Simulation summary

[revPBE] AlBiScLaO6 (space group R3), uniaxial strain ε = -3.6% along [1-100]: computed minimum direct band gap = 2.728 eV